First-principles data

1. Tl3BSe3 (P21/m): r2SCAN+rVV10 formation energy relative to the convex hull 0.0 meV atom⁻¹, crystal binding energy relative to isolated atoms 3.45 eV/atom, theoretical density 7.53 g/cm^3, ΔE_f with SOC -0.322 eV/atom
2. Pd₃K₂Te₄ (Fmmm): r2SCAN+rVV10 Te 5p electron count per atom (filled states) 4.4, centroid of the occupied Te 5p PDOS (E_VBM = 0) -3.03 eV